Rb2YNpSe4 (P2/m) by r2SCAN+rVV10 → sizes of spin moments (with spin-orbit coupling, Np) 3.59 μB, net spin moment (with spin-orbit coupling) 3.87 μB per formula unit
MnPtZn2 (Pmmn) by DFT (r2SCAN) → sizes of spin moments (with spin-orbit coupling, Mn) 3.90 μB
monoclinic PaNp5S6 (No. 12) by DFT (r2SCAN) → sizes of spin moments (with spin-orbit coupling, Pa) 0.19 μB, sizes of spin moments (with spin-orbit coupling, Np) 3.44 μB
monoclinic Ac5Nb2O12 (No. 12) by DFT (r2SCAN) → sizes of spin moments (with spin-orbit coupling, Nb) 0.21 μB
monoclinic TlFe2Br8 (No. 12) by r2SCAN+U+rVV10 → sizes of spin moments (with spin-orbit coupling, Tl) 0.19 μB, sizes of spin moments (with spin-orbit coupling, Fe) 3.82 μB, sizes of spin moments (with spin-orbit coupling, Br) 0.09 μB
monoclinic Tl2CeInCl6 (No. 14) by r2SCAN+U → sizes of spin moments (with spin-orbit coupling, Ce) 0.98 μB, net spin moment (with spin-orbit coupling) 0.99 μB per formula unit
ScTaAl2 (Pmmm) by DFT (r2SCAN) → sizes of spin moments (with spin-orbit coupling, Sc) 0.25 μB
tetragonal WFe2Pt3 (No. 123) by DFT (r2SCAN) → sizes of spin moments (with spin-orbit coupling, Fe) 3.29 μB
cubic Sr2FeOsO6 (No. 225) by r2SCAN+U → sizes of spin moments (with spin-orbit coupling, Fe) 3.94 μB, sizes of spin moments (with spin-orbit coupling, Os) 1.18 μB
orthorhombic PuBi2 (No. 63) by r2SCAN+rVV10 → sizes of spin moments (with spin-orbit coupling, Pu) 5.05 μB
NiIr5 (Pmmn) by DFT (r2SCAN) → sizes of spin moments (with spin-orbit coupling, Ni) 0.28 μB
TiCrMnIr (F-43m) by DFT (r2SCAN) → sizes of spin moments (with spin-orbit coupling, Ti) 0.45 μB, sizes of spin moments (with spin-orbit coupling, Cr) 2.64 μB, sizes of spin moments (with spin-orbit coupling, Mn) 3.83 μB, sizes of spin moments (with spin-orbit coupling, Ir) 0.27 μB, net spin moment (with spin-orbit coupling) 1.98 μB per formula unit
Li4GdUO6 (C2) by r2SCAN+U → sizes of spin moments (with spin-orbit coupling, Gd) 6.81 μB, sizes of spin moments (with spin-orbit coupling, U) 0.83 μB
rhombohedral Cm2SeS (No. 166) by DFT (r2SCAN) → sizes of spin moments (with spin-orbit coupling, Cm) 6.51 μB
La2InSn (Imma) by DFT (r2SCAN) → sizes of spin moments (with spin-orbit coupling, La) 0.16 μB
cubic Ac2CuNiO6 (No. 225) by r2SCAN+U → sizes of spin moments (with spin-orbit coupling, Cu) 0.70 μB, sizes of spin moments (with spin-orbit coupling, Ni) 0.82 μB, net spin moment (with spin-orbit coupling) 0.62 μB per formula unit
tetragonal Pd6PtCu (No. 123) by DFT (r2SCAN) → sizes of spin moments (with spin-orbit coupling, Pt) 0.24 μB, net spin moment (with spin-orbit coupling) 1.52 μB per formula unit
tetragonal FePd3Pt4 (No. 139) by DFT (r2SCAN) → sizes of spin moments (with spin-orbit coupling, Fe) 3.55 μB, sizes of spin moments (with spin-orbit coupling, Pt) 0.37 μB, net spin moment (with spin-orbit coupling) 5.81 μB per formula unit
cubic Ac2MgMnO6 (No. 225) by r2SCAN+U → sizes of spin moments (with spin-orbit coupling, Mn) 2.56 μB
monoclinic KLiNpTe3 (No. 11) by r2SCAN+rVV10 → sizes of spin moments (with spin-orbit coupling, Np) 3.08 μB
NaTl2CuF8 (P-1) by r2SCAN+U → sizes of spin moments (with spin-orbit coupling, Cu) 0.75 μB
tetragonal FePtSnO6 (No. 102) by r2SCAN+U → sizes of spin moments (with spin-orbit coupling, Fe) 3.99 μB, sizes of spin moments (with spin-orbit coupling, Pt) 0.21 μB
Rb2MnSnO4 (I-4) by r2SCAN+U → sizes of spin moments (with spin-orbit coupling, Mn) 4.03 μB
cubic Cr4GeTe8 (No. 216) by r2SCAN+rVV10 → sizes of spin moments (with spin-orbit coupling, Cr) 3.11 μB, sizes of spin moments (with spin-orbit coupling, Te) 0.15 μB, net spin moment (with spin-orbit coupling) 11.56 μB per formula unit